Computed values

## L11 NiCu
PBEsol results
magnetic moment per atom: 0.0 Bohr magnetons per atom

## Ti3SnC in Pm-3m, double counting: fixed, bands: pbesol, kelvin: 600
PBEsol+DMFT at 600 K with a fixed double counting, paramagnetic results
band gap of the paramagnetic state from DMFT: 0.0 eV
mass renormalisation factor within DMFT: 1.33
Sommerfeld constant per formula unit calculated within DMFT: 13.5 mJ/(mol K²)
largest persistent on-site moment along one axis in the paramagnetic DMFT solution: 0.25 μB
largest equal-time local moment along one axis in DMFT: 1.64 μB

## TiVGaN (01$\bar{1}$1) surface in P$\bar{3}$m1, No. 164
r2SCAN results
surface energy σ: 1.9 J/m²

## SnTe in R3m
r²SCAN+rVV10 results
bulk modulus K: 37 GPa
experimental value: SnTe (cubic, Fm-3m): bulk modulus = 43.5 GPa (300 K)

## CoRu$_{3}$ in P$\bar{6}$m2, No. 187
r2SCAN results
density ρ: 11.62 g/cc
E$_{compound}$ − E$_{competing}$ phases: 108 meV atom⁻¹
energy of cohesion: 5.80 eV/atom
electronic density of states at the Fermi level N(E$_{F}$): 0.81 per eV per atom

## anti-PbCl2-type cesium selenide (001) surface
r2SCAN results
surface energy σ: 0.2 J/m²

## Mg2SnSiN4 in I-42m
r²SCAN+rVV10 results
volume: 12 Å³/atom

## alpha-Zn2V2O7 in C2/c
r2SCAN results
r2SCAN-calculated ε$_{inf}$: 4.15